According to AM05, Ca11Sr [P4/mmm, no. 123] has a density of states N(E) averaged over approximately E_F ± 0.4 eV of 1.128 states/eV per atom. At the DFT-HSE06 level, Ta5WAs6 [Amm2] shows a density of states N(E) averaged over approximately E_F ± 0.4 eV of 0.396 states/eV per atom. At the DFT (LDA) level, phosphorus substituting for tellurium (P_Te) in Y5Te [P4/mmm, no. 123] (1 in 4) shows a density of states N(E) averaged over approximately E_F ± 0.4 eV of 1.402 states/eV per atom. According to DFT (LDA), Al4NiPt2Ru [I4/mmm, no. 139] has a density of states N(E) averaged over approximately E_F ± 0.4 eV of 0.339 states/eV per atom. According to DFT-r2SCAN, bismuth substituting for nickel (Bi_Ni) (site 1 of 2) in Ni4BaO8 [R-3m, no. 166] (6.25% Bi) has a density of states N(E) averaged over approximately E_F ± 0.4 eV of 0.134 states/eV per atom, a spin polarisation near the Fermi level of 80.45 %, a total magnetization of the cell of 9 μB and a maximum spin magnetic moment on a single atom of 0.839 μB. According to DFT-r2SCAN, Co6FeGe [P-6m2, no. 187] has a density of states N(E) averaged over approximately E_F ± 0.4 eV of 0.957 states/eV per atom, a spin polarisation near the Fermi level of -68.00 % and a maximum spin magnetic moment on a single atom of 2.923 μB. At the DFT-HSE06 level, a neutral xenon interstitial defect (Xe_i) in YSr2S3 [P-3m1, no. 164] (24-atom cell) shows a density of states N(E) averaged over approximately E_F ± 0.4 eV of 0.209 states/eV per atom. At the DFT-HSE06 level, a neutral missing iodine atom (v_I) in CuSr2O2ClI [I4mm, no. 107] (35-atom cell) shows a density of states N(E) averaged over approximately E_F ± 0.4 eV of 0.077 states/eV per atom. At the DFT-r2SCAN level, Si substituting for Ga (site 4 of 7) in Ga7AlN6As2 [P3m1] (1 in 21) shows a density of states N(E) averaged over approximately E_F ± 0.4 eV of 0.110 states/eV per atom. At the DFT-HSE06 level, scandium substituting for calcium (Sc_Ca) in Al4Ca [I4/mmm, no. 139] (1 in 9) shows a density of states N(E) averaged over approximately E_F ± 0.4 eV of 0.319 states/eV per atom. According to SG4, barium substituting for lanthanum (Ba_La) (16-fold site) in Zn2Pd5La2 [P4/mmm, no. 123] (1 in 8) has a density of states N(E) averaged over approximately E_F ± 0.4 eV of 0.404 states/eV per atom. At the DFT-PBEsol level, cadmium substituting for vanadium (Cd_V) in rutile VO2 [P42/mnm, no. 136] (1 in 8) shows a density of states N(E) averaged over approximately E_F ± 0.4 eV of 0.449 states/eV per atom, a spin polarisation near the Fermi level of 62.71 %, a total magnetization of the cell of 4.997 μB and a maximum spin magnetic moment on a single atom of 0.970 μB. According to WC, Al12W [Im-3, no. 204] has a density of states N(E) averaged over approximately E_F ± 0.4 eV of 0.334 states/eV per atom. According to TM, neutral antisite titanium on the hafnium sublattice (Ti_Hf) (next to 2 C and 4 N) in HfTiCN [Pmm2, no. 25] (32-atom cell) has a density of states N(E) averaged over approximately E_F ± 0.4 eV of 0.293 states/eV per atom. At the DFT-r2SCAN level, zinc substituting for silver (Zn_Ag) in AuAgTe [C2/m, no. 12] (1 in 8) (remark: doubtful: it relaxed to a cell whose proportions differ from the given one's by over 8%) shows a density of states N(E) averaged over approximately E_F ± 0.4 eV of 0.097 states/eV per atom. At the DFT-PBEsol level, a neutral missing tin atom (v_Sn) (site 1 of 3) in Sn4IrNi3La2 [P-4m2, no. 115] (30-atom cell) shows a density of states N(E) averaged over approximately E_F ± 0.4 eV of 0.743 states/eV per atom. At the N12 level, zirconium substituting for gold (Zr_Au) in A15 AuTi3 (1 in 8) shows a density of states N(E) averaged over approximately E_F ± 0.4 eV of 1.277 states/eV per atom. At the DFT-PBEsol level, Al substituting for Pt in Fe2CoPt [P-6m2] (25% Al) shows a density of states N(E) averaged over approximately E_F ± 0.4 eV of 1.175 states/eV per atom, a spin polarisation near the Fermi level of -40.57 %, a total magnetization of the cell of 27.25 μB and a maximum spin magnetic moment on a single atom of 2.538 μB. According to optB88-vdW, zirconium substituting for scandium (Zr_Sc) (site 3 of 3) in SnPt4Sc5 [P4/mmm, no. 123] (1 in 20) has a density of states N(E) averaged over approximately E_F ± 0.4 eV of 0.723 states/eV per atom. According to DFT-HSE06, a neutral missing nickel atom (v_Ni) (next to 8 Cu and 4 Ni) in Cu3Ni4Co [P2/m, no. 10] (32-atom cell) (remark: doubtful: the run may have ended in a false, metastable or unconverged electronic or spin state) has a density of states N(E) averaged over approximately E_F ± 0.4 eV of 0.283 states/eV per atom, a spin polarisation near the Fermi level of -21.22 %, a total magnetization of the cell of 19.7 μB and a maximum spin magnetic moment on a single atom of 2.173 μB. At the DFT-PBEsol level, Zn3Mg3B2N6 [I4mm, no. 107] shows a density of states N(E) averaged over approximately E_F ± 0.4 eV of 0.123 states/eV per atom and a mixing enthalpy with respect to P4/mmm Mg3BN3 and P4/mmm Zn3BN3 of -23.87 meV/atom. At the DFT-PBEsol level, germanium substituting for tantalum (Ge_Ta) in Ta2N [P-31m, no. 162] (16.7% Ge) shows a density of states N(E) averaged over approximately E_F ± 0.4 eV of 0.375 states/eV per atom. According to DFT-r2SCAN, Co substituting for Mn (site 1 of 2) in Mn2FeNi [I-4m2] (1 in 16) has a density of states N(E) averaged over approximately E_F ± 0.4 eV of 0.802 states/eV per atom and a spin polarisation near the Fermi level of -56.50 %. At the DFT-r2SCAN level, Al2Zn3Ag2 [C2/m, no. 12] shows a density of states N(E) averaged over approximately E_F ± 0.4 eV of 0.306 states/eV per atom. At the r2SCAN+SOC level, antimony substituting for tin (Sb_Sn) (site 2 of 2) in Sn4TaSe10 [P-3m1, no. 164] (1 in 12) shows a density of states N(E) averaged over approximately E_F ± 0.4 eV of 0.216 states/eV per atom. At the DFT-PBEsol level, a neutral missing oxygen atom (Va_O) (site 3 of 3) in VTiSrO5 [C2/c, no. 15] (32-atom cell) shows a density of states N(E) averaged over approximately E_F ± 0.4 eV of 0.396 states/eV per atom, a spin polarisation near the Fermi level of 62.09 % and a total magnetization of the cell of 5.998 μB. According to DFT-r2SCAN, a neutral missing nitrogen atom (v_N) (site 1 of 3) in Zr3Hf3CN3 [Cm, no. 8] (30-atom cell) has a density of states N(E) averaged over approximately E_F ± 0.4 eV of 0.497 states/eV per atom. At the vdW-DF3-opt1 level, a neutral Al-on-Ni antisite (next to 8 Al, 1 Ni and 5 Rh) in RhNiAl2 [P4/mmm] (24-atom cell) (remark: doubtful: the average over energy may be far from the value at the Fermi level itself, and can even change the other way) shows a density of states N(E) averaged over approximately E_F ± 0.4 eV of 0.463 states/eV per atom. According to DFT-r2SCAN, hafnium substituting for niobium (Hf_Nb) (next to 12 Al) in Al10Nb3Ti3 [Cmmm, no. 65] (1 in 6) has a density of states N(E) averaged over approximately E_F ± 0.4 eV of 0.491 states/eV per atom. At the DFT-PBEsol level, Pb substituting for In in HfFeRhIn [F-43m] (1 in 8) shows a density of states N(E) averaged over approximately E_F ± 0.4 eV of 0.556 states/eV per atom, a spin polarisation near the Fermi level of 4.28 %, a total magnetization of the cell of 0.382 μB and a maximum spin magnetic moment on a single atom of 0.065 μB. At the DFT-PBEsol level, AgAuLa2Mg4 [Amm2, no. 38] shows a density of states N(E) averaged over approximately E_F ± 0.4 eV of 0.643 states/eV per atom. At the DFT-HSE06 level, mercury substituting for aluminum (Hg_Al) in AlNi3Ca2Si4 [P-4m2, no. 115] (1 in 4) shows a density of states N(E) averaged over approximately E_F ± 0.4 eV of 0.299 states/eV per atom.